Computed values

## Cu₂WS₄ (#111)
r2SCAN+rVV10 results
bulk modulus B: 30 GPa

## C₁₀H₉NO₄ (#2)
r2SCAN+rVV10 results
splitting of the top two valence bands: 0.27 eV

## ScCo₂Ga₃ (#63)
DFT-r2SCAN results
relative change in magnetic moment per unit volumetric strain, (dM/M)/(dV/V): 9.31
bulk modulus B: 114 GPa

## CsRbWF₆ (#163)
DFT-HSE06 results
max abs(m) in W atomic spheres: 0.95 μ_B

## CuAuS₄ (#13)
DFT-r2SCAN results
electron density-of-states effective mass: 0.64 m_e
effective DOS N_c (T = 300 K): 1.3e+19 per cm³
ΔE to next CB: 0.07 eV
hole effective mass: 0.55 m_e
hole DOS mass m_dh: 0.84 m_e
N_v at 300 K: 1.9e+19 per cm³

## Zr2TiTe4 (C2/m)
r2SCAN+rVV10 results
elastic constant C46: 15.2 GPa

## C₃H₁₆Cd₂N₂O₁₄S₃ (#2)
r2SCAN+rVV10 results
elastic constant C11: 44.0 GPa
elastic constant C12: 27.0 GPa
elastic constant C13: 15.1 GPa
elastic constant C22: 58.3 GPa
elastic constant C23: 21.8 GPa
elastic constant C33: 60.9 GPa

## Y₈RhPt₅ (#82)
DFT-r2SCAN results
ρλ along the worst axis: 29.2 ×10⁻¹⁶ Ω m²